DFT results

compound; symmetry; system; method; remark; result
unimolecular decomposition of the isolated C2F5 cation to CF3 + CF2⁺; -; parent molecule: pentafluoroethyl radical; ωB97M-V//ωB97X-D3(BJ); not checked against measurements; dissociation energy at 0 K 4.63 eV
amorphous InGaZnO4; -; "O atom (bonded to 3 Ga; 2.68 Å from the defect) at an O vacancy holding one H (charge -1; as H on metal; the missing O was bonded to 1 In, 2 Ga and 1 Zn; nearest metals Zn at 1.8 Å, Ga at 2.2 Å, Ga at 2.4 Å, In at 2.5 Å and Ga at 2.9 Å)"; LAK on r2SCAN geometries; "such values missed their lab check; a learned potential made the glass; it may ionize in a larger cell; metals trap two of the electrons, and in HSE06 such forms are almost never as stable as charge +1; includes a lasting rearrangement of the glass"; quadrupole coupling C_Q of ¹⁷O 5.41 MHz
wurtzite-type AlN with gallium substituted on 8.33% and lanthanum on 8.33% of the cation sites; -; cell and ions relaxed to zero stress, single Al40Ga4La4N48 SQS cell; r2SCAN meta-GGA; -; "static permittivity perpendicular to c (at fixed strain) 9.76; static permittivity along c (at fixed strain) 11.30"
an O vacancy with added H near the interface of amorphous Al2O3 on amorphous InGa3Zn2O8; -; 5.2 Å into the amorphous Al2O3 from interface 1; r2SCAN meta-GGA; "one site in one model; the passivant doesn't stay bonded at the defect; this method missed its lab check"; "O-H bond length (charge state +3) 1.011 Å; harmonic O-H stretch wavenumber (charge state +3) 2847 cm-1; anharmonic O-H stretch wavenumber (charge state +3) 2411 cm-1; harmonic O-D stretch wavenumber (charge state +3) 2073 cm-1; anharmonic O-D stretch wavenumber (charge state +3) 1848 cm-1"
fluorinated α-Al2O3(0001), with 15.3 F per nm²; -; reaction Al* + 3 F* + 3 C2H6(g) → Al vacancy + Al(C2H5)3(g) + 3 HF(g) at a top Al atom (originally bonded to 3 O and 3 F), 1.37 nm² cell; rev-vdW-DF2//r2SCAN+rVV10; r2SCAN+rVV10 missed its lab check on which materials etch; overall reaction energy per atom removed 10.00 eV
pristine p(2×2)-reconstructed Si(100) with buckled dimers; -; "C atom (bonded to H and C, and to Si of the surface; one of 2 alike) of intact adsorbed C2H2, coverage = 0.85/nm2"; r2SCAN ΔSCF on r2SCAN+rVV10 geometries; "not checked against measurements; less sure, as electrons probably drifted into a level that the hole pulls down"; "core-level C 1s binding-energy shift (relative to C bonded to H and C in gaseous C2H2) -2.58 eV; final-state (screening) part of the C 1s shift (relative to C bonded to H and C in gaseous C2H2) -3.42 eV"
the aqueous cleavage of the Y-O bond of Y(OH)2(H2O)-OY(OH)2(H2O) (a cluster model of Y2O3) by HF; -; 3 further explicit waters, etchant at 1 mol/L, a path on which the metal first binds the new group; ωB97M-V/SMD//B3LYP-D4; "this method missed its lab check; includes the metal's uptake of water; the metal may hold too few waters; forms with a further bridge, which can be much lower, were left out"; "Gibbs energy of the reactant complex relative to the separated reactants (25 °C) -102.7 kJ/mol; Gibbs energy of the first transition state relative to the separated reactants (Y-F forms, 25 °C) -85.1 kJ/mol; Gibbs energy of the intermediate relative to the separated reactants (with the bond whole and a new group other than water on the metal, 25 °C) -121.0 kJ/mol; Gibbs energy of the second transition state relative to the separated reactants (Y-O breaks, 25 °C) -80.8 kJ/mol; Gibbs energy of the product complex relative to the separated reactants (25 °C) -89.7 kJ/mol"
SiH2 adsorbed on fluorinated monoclinic HfO2(-111), with 18.3 F per nm²; -; coverage 0.76 per nm², intact; r2SCAN+rVV10; "the surface is metastable, as it has a lower form; a bond of the surface opens"; "shortest bond from adsorbate Si to surface F 1.62 Å; largest change in Si-H bond length on adsorption -0.064 Å"
pristine NiAl (110) facet; -; "surface Al atom (bonded to 6 Ni and 4 Al, and to O of the adsorbate; 0.1 Å above the adsorbate-free surface's top heavy atom; one of 2 alike) beside intact adsorbed HCOOH, coverage = 1.08/nm2"; r2SCAN ΔSCF on r2SCAN+rVV10 geometries; its lab check passed, but had no case like this; "core-level Al 2p3/2 binding-energy shift (relative to the substrate's own line) 0.24 eV; initial-state part of the Al 2p3/2 shift (relative to the substrate's own line) 0.21 eV; final-state (screening) part of the Al 2p3/2 shift (relative to the substrate's own line) 0.03 eV"
bcc Mo symmetric tilt Σ9 (114)/[1-10] GB with Ag solute; -; Γ = 1/0.84 atoms/nm²; RPBE; only its sign in r2SCAN was checked against measurements; Rice-Wang change in the work of separation per solute atom (negative if embrittling) (solute at its most stable site on either fracture surface) -1.32 eV
an antiparallel bilayer of ZrS2 on H-MoTe2 in AbA CbA stacking; -; sites lettered from the bottom, anions in capitals, strained to a common lattice; DFT-LDA; "not checked against measurements; rough, as the gap is nearly or fully closed"; "valence band maximum relative to the vacuum above -5.727 eV; conduction band minimum relative to the vacuum above -5.708 eV"
CuI; P6_3mc, no. 186; -; RPBE//rev-vdW-DF2; not checked against measurements; formation energy (from solid Cu and I₂ gas) -0.15 eV/atom
bare Ru(0001); -; "methoxo(methyl)bis(methylcyclopentadienyl)hafnium adsorbed on a full inhibitor layer of trimethoxy(propyl)silane (bound by Si(nPr)(OMe)3 → SiC6H15O3* + ½ H2; 1.9 per nm²), less one molecule per cell,, 1.57 nm² cell"; transition-state theory on r2SCAN+rVV10; "not checked against measurements; with estimated vibrations"; "Arrhenius activation energy of molecular desorption (250 °C) 1.87 eV; log10 of the prefactor of molecular desorption in s⁻¹ (250 °C) 21.4; log10 of the rate constant of molecular desorption in s⁻¹ (150 °C) -0.9; log10 of the rate constant of molecular desorption in s⁻¹ (250 °C) 3.3; log10 of the rate constant of molecular desorption in s⁻¹ (350 °C) 6.2"
amorphous SiO2 bearing 4.1 OH groups per square nanometer; -; "surface O atom (bonded to Si, and to Si of the adsorbate; 0.4 Å below the adsorbate-free surface's top heavy atom) beside the adsorbed product of the step O-SiH2I* + H2O → O-SiH2(OH)* + HI (earlier: SiH2I2 binds at O-H and loses I as HI), coverage = 0.69/nm2"; r2SCAN+rVV10; "one small patch, and a learned potential made the glass; the surface is metastable, as it has a lower form; the product may have lower forms"; "bond length O-Si 1.61 Å; bond length O-Si (to the adsorbate) 1.64 Å"
a-InGaZnO (In:Ga:Zn = 10:1:1); -; In atom (bonded to 5 O at 2.06 to 2.13 Å), quenched, defect-free, sample ID 1; LAK on r2SCAN geometries; "such values missed their lab check, which had only other elements; a learned potential made the glass"; quadrupole coupling C_Q of ¹¹⁵In 248 MHz
β-Si3N4; P6_3/m, no. 176; pair made of H at an interstitial site and H at an interstitial site, charge state 0, C_3h symmetry; PBEsol at r2SCAN's lattice; -; bond length H-H (at the defect) 0.758 Å
IM2 (aqueous Si–O cleavage by H2PO4⁻, SiF3-OSiH3 cluster model of SiO2); -; "3 further explicit waters, etchant at 1 mol/L, associative path; at this point: adduct"; ωB97M-V/SMD//B3LYP-D4; -; "Si-O Wiberg bond order (bond to the leaving group) 0.54; intrinsic atomic orbital charge on the central Si 1.94 e; intrinsic atomic orbital charge on the leaving O -1.01 e"
reaction Al(N(CH3)2)2(CH3O)* → Al(N(CH3)2)2* + CH3O* on Al-terminated Al3Ta(110); -; -; rev-vdW-DF2; -; "Al-O distance in the transition state (breaking bond) 2.41 Å; magnitude of the transition state's imaginary frequency (rigid slab) 23 cm-1; zero-point correction to the forward barrier -0.06 eV"
monoclinic ZrO2; P2_1/c, no. 14; H replacing O, 3-fold O site, q = +1, no phonon-carrier scattering, isotropic average; r2SCAN + T-matrix and Boltzmann transport; "this method missed its lab check on dopants that give free carriers; the defect's scattering is probably a little low; the host's anharmonic force constants fit less well than usual"; "lattice thermal conductivity at 300 K (1e17 defects/cm³) 10.8 W/(m K); lattice thermal conductivity at 300 K (1e18 defects/cm³) 10.8 W/(m K); lattice thermal conductivity at 300 K (1e19 defects/cm³) 10.7 W/(m K); lattice thermal conductivity at 300 K (1e20 defects/cm³) 10.1 W/(m K); lattice thermal conductivity at 300 K (1e21 defects/cm³) 7.44 W/(m K)"
gaseous MoCl4(PMe3)2; -; -; ωB97M-V//PBE0-D3(BJ); -; ground-state spin multiplicity 3
pristine wurtzite ZnO(10-10); -; reaction ZnCl2(CH3CN)* + 2 H* (on O) → Zn vacancy holding 2 H + ZnCl2(CH3CN)(g) at a top Zn atom (originally bonded to 3 O), cell area 1.34 nm²; RPBE//r2SCAN+rVV10; "not checked against measurements; a state may be metastable"; desorption energy of the etch product 1.51 eV
single Cu atom adsorbed on Ir(111); -; -; transition-state theory on PBEsol with r2SCAN+rVV10's prefactor; the same calculation in r2SCAN+rVV10 missed its lab check on barriers; "rate per path of hopping in the easiest direction (25 °C) 4.3e+09 s⁻¹; rate per path of hopping in the easiest direction (100 °C) 1.5e+10 s⁻¹; rate per path of hopping in the easiest direction (250 °C) 6.3e+10 s⁻¹"
cubic Y2O3; Ia-3; vacancy of Y, charge 0, spin 1/2, on the Y site with 6 O at a mean 2.28 Å, about C2 symmetry, nucleus: O with 1 O at 1.32 Å and 2 Y at 2.57 to 2.61 Å, with the most spin, mean of 2 alike; r2SCAN on HSE06 geometries; the sign means little, as η is near 1; quadrupole coupling eQVzz/h of ¹⁷O 14.7 MHz
rutile TiO2 with 2 In for Ti and 1 Mo for Ti in 8 formula units; -; lowest arrangement found, stress-free, space group Imm2, the ideal rutile cell's axes a ≤ b, single domain at 0 K and fixed strain; GGA-PBEsol; "the same calculation in r2SCAN+rVV10 missed its lab check; the cell is polar, so this may be a frozen ferroelectric's response; undoped rutile TiO2 comes out much too soft"; "lowest principal static permittivity 19.4; middle principal static permittivity 55.7; highest principal static permittivity 138"